Calculated properties

Ga₁₀Os₃Tm₂ (P4/mbm, tetragonal)
functional: DFT (r2SCAN)
unscreened Drude plasma frequency ħω_p: 1.42 eV
lowest plasmon energy: 16.99 eV
αs (opaque sample): 52 %
visible transmittance T_vis at a film thickness of 10 nm: 24 %
bandwidth of hyperbolic dispersion: 0.00 eV
mean imaginary part of the interband dielectric function from 800 to 2500 nm: 22

La4CO3 (Cmmm)
functional: DFT (r2SCAN)
unscreened Drude plasma frequency ħω_p: 4.70 eV
lowest bare plasma energy over all polarisations: 4.63 eV
lowest plasmon energy: 12.10 eV
αs (opaque sample): 51 %
visible transmittance T_vis at a film thickness of 10 nm: 67 %
bandwidth of hyperbolic dispersion: 0.00 eV

YAgAu3 (P21/m)
functional: DFT (r2SCAN)
unscreened Drude plasma frequency ħω_p: 4.65 eV
lowest bare plasma energy over all polarisations: 4.28 eV
lowest plasmon energy: 10.68 eV
−ε1/ε2 at 633 nm: 0.45
αs (opaque sample): 37 %
visible transmittance T_vis at a film thickness of 10 nm: 32 %

AsGeSb₂Y₄ (P2/m, monoclinic)
functional: r²SCAN+rVV10
unscreened Drude plasma frequency ħω_p: 3.25 eV
lowest bare plasma energy over all polarisations: 3.10 eV
lowest plasmon energy: 15.38 eV
αs (opaque sample): 58 %
visible transmittance T_vis at a film thickness of 10 nm: 48 %
bandwidth of hyperbolic dispersion: 0.00 eV

BaPd2Ge2 (Cmcm)
functional: DFT (r2SCAN)
unscreened Drude plasma frequency ħω_p: 3.19 eV
lowest bare plasma energy over all polarisations: 2.82 eV
lowest plasmon energy: 11.97 eV
−ε1/ε2 at 633 nm: 0.28
αs (opaque sample): 51 %
visible transmittance T_vis at a film thickness of 10 nm: 37 %

MnRh3Ge2 (P63/mmc)
functional: DFT (r2SCAN)
unscreened Drude plasma frequency ħω_p: 4.86 eV
lowest bare plasma energy over all polarisations: 3.19 eV
lowest plasmon energy: 20.81 eV
−ε1/ε2 at 633 nm: 0.11
αs (opaque sample): 42 %
visible transmittance T_vis at a film thickness of 10 nm: 27 %

Al₃Dy₂Ge₄ (Cmce, orthorhombic)
functional: DFT (r2SCAN)
unscreened Drude plasma frequency ħω_p: 3.69 eV
lowest bare plasma energy over all polarisations: 1.88 eV
lowest plasmon energy: 16.04 eV
αs (opaque sample): 37 %
visible transmittance T_vis at a film thickness of 10 nm: 12 %
bandwidth of hyperbolic dispersion: 0.00 eV

CPt₂Ta₄ (Fd3̄m, cubic)
functional: DFT (r2SCAN)
unscreened Drude plasma frequency ħω_p: 1.79 eV
lowest plasmon energy: 20.15 eV
αs (opaque sample): 44 %
visible transmittance T_vis at a film thickness of 10 nm: 20 %
mean imaginary part of the interband dielectric function from 800 to 2500 nm: 45

In₃Pt₄Sr₂ (Cmce, orthorhombic)
functional: DFT (r2SCAN)
unscreened Drude plasma frequency ħω_p: 3.62 eV
lowest bare plasma energy over all polarisations: 3.22 eV
lowest plasmon energy: 12.00 eV
−ε1/ε2 at 633 nm: 0.57
αs (opaque sample): 36 %
visible transmittance T_vis at a film thickness of 10 nm: 35 %

HfPd₂Pt₅ (Fmmm, orthorhombic)
functional: DFT (r2SCAN)
unscreened Drude plasma frequency ħω_p: 4.20 eV
lowest bare plasma energy over all polarisations: 3.79 eV
−ε1/ε2 at 633 nm: 0.38
αs (opaque sample): 31 %
visible transmittance T_vis at a film thickness of 10 nm: 15 %
bandwidth of hyperbolic dispersion: 0.00 eV

Ag3Au8Zn2 (Cmmm)
functional: DFT (r2SCAN)
unscreened Drude plasma frequency ħω_p: 6.37 eV
lowest bare plasma energy over all polarisations: 5.60 eV
−ε1/ε2 at 633 nm: 1.6
αs (opaque sample): 23 %
visible transmittance T_vis at a film thickness of 10 nm: 37 %
bandwidth of hyperbolic dispersion: 0.00 eV

Ge₂Pd₇Y (I4/mmm, tetragonal)
functional: DFT (r2SCAN)
unscreened Drude plasma frequency ħω_p: 4.04 eV
lowest bare plasma energy over all polarisations: 3.88 eV
αs (opaque sample): 45 %
visible transmittance T_vis at a film thickness of 10 nm: 20 %
bandwidth of hyperbolic dispersion: 0.00 eV
mean imaginary part of the interband dielectric function from 800 to 2500 nm: 25

RhPdPtCu (P4mm)
functional: DFT (r2SCAN)
unscreened Drude plasma frequency ħω_p: 6.15 eV
lowest bare plasma energy over all polarisations: 5.49 eV
−ε1/ε2 at 633 nm: 0.73
αs (opaque sample): 26 %
visible transmittance T_vis at a film thickness of 10 nm: 18 %
bandwidth of hyperbolic dispersion: 0.00 eV

CoAsTe (Pmn21)
functional: DFT (r2SCAN)
unscreened Drude plasma frequency ħω_p: 1.68 eV
lowest bare plasma energy over all polarisations: 1.41 eV
lowest plasmon energy: 20.00 eV
threshold photon energy ħω_ib for interband absorption: 0.54 eV
αs (opaque sample): 49 %
visible transmittance T_vis at a film thickness of 10 nm: 16 %

LaRhAl6 (P4/mmm)
functional: DFT (r2SCAN)
unscreened Drude plasma frequency ħω_p: 4.53 eV
lowest bare plasma energy over all polarisations: 3.86 eV
lowest plasmon energy: 14.73 eV
−ε1/ε2 at 633 nm: 0.10
αs (opaque sample): 39 %
visible transmittance T_vis at a film thickness of 10 nm: 22 %

Sc₅Sn₃ (P6₃/mcm, hexagonal)
functional: DFT (r2SCAN)
unscreened Drude plasma frequency ħω_p: 1.67 eV
lowest plasmon energy: 14.36 eV
−ε1/ε2 at 633 nm: 0.03
αs (opaque sample): 49 %
visible transmittance T_vis at a film thickness of 10 nm: 28 %
bandwidth of hyperbolic dispersion: 0.00 eV

P₂PtS₃Sc₆ (C2/m, monoclinic)
functional: DFT (r2SCAN)
unscreened Drude plasma frequency ħω_p: 2.84 eV
lowest bare plasma energy over all polarisations: 2.07 eV
lowest plasmon energy: 17.63 eV
αs (opaque sample): 55 %
visible transmittance T_vis at a film thickness of 10 nm: 54 %
bandwidth of hyperbolic dispersion: 0.00 eV

AuN₂Zr₄ (Cmcm, orthorhombic)
functional: DFT (r2SCAN)
unscreened Drude plasma frequency ħω_p: 3.05 eV
lowest bare plasma energy over all polarisations: 2.46 eV
lowest plasmon energy: 15.27 eV
−ε1/ε2 at 633 nm: 0.02
αs (opaque sample): 46 %
visible transmittance T_vis at a film thickness of 10 nm: 29 %

Mo₄Nb₅Ta₂ (C2/m, monoclinic)
functional: DFT (r2SCAN)
unscreened Drude plasma frequency ħω_p: 6.63 eV
lowest bare plasma energy over all polarisations: 5.77 eV
lowest plasmon energy: 10.85 eV
−ε1/ε2 at 633 nm: 0.13
αs (opaque sample): 33 %
visible transmittance T_vis at a film thickness of 10 nm: 17 %

B₂NiRuY (I4̄m2, tetragonal)
functional: DFT (r2SCAN)
unscreened Drude plasma frequency ħω_p: 4.12 eV
lowest bare plasma energy over all polarisations: 3.68 eV
lowest plasmon energy: 14.76 eV
αs (opaque sample): 47 %
visible transmittance T_vis at a film thickness of 10 nm: 24 %
bandwidth of hyperbolic dispersion: 0.00 eV

Mg2Rh4GaSn (P4/mmm)
functional: DFT (r2SCAN)
unscreened Drude plasma frequency ħω_p: 4.57 eV
lowest bare plasma energy over all polarisations: 4.51 eV
lowest plasmon energy: 17.95 eV
αs (opaque sample): 45 %
visible transmittance T_vis at a film thickness of 10 nm: 25 %
bandwidth of hyperbolic dispersion: 0.00 eV

Mg2Pd3Zn3 (Pmmm)
functional: DFT (r2SCAN)
unscreened Drude plasma frequency ħω_p: 7.22 eV
lowest bare plasma energy over all polarisations: 6.59 eV
lowest plasmon energy: 9.94 eV
−ε1/ε2 at 633 nm: 2.3
αs (opaque sample): 23 %
visible transmittance T_vis at a film thickness of 10 nm: 51 %

AlPt₂ (Pmma, orthorhombic)
functional: DFT (r2SCAN)
unscreened Drude plasma frequency ħω_p: 1.94 eV
lowest bare plasma energy over all polarisations: 1.68 eV
lowest plasmon energy: 18.93 eV
−ε1/ε2 at 633 nm: 0.08
αs (opaque sample): 40 %
visible transmittance T_vis at a film thickness of 10 nm: 15 %

Mg₂ZnZr₂ (I4/mmm, tetragonal)
functional: DFT (r2SCAN)
unscreened Drude plasma frequency ħω_p: 3.54 eV
lowest bare plasma energy over all polarisations: 1.78 eV
lowest plasmon energy: 14.20 eV
−ε1/ε2 at 633 nm: 0.13
αs (opaque sample): 40 %
visible transmittance T_vis at a film thickness of 10 nm: 24 %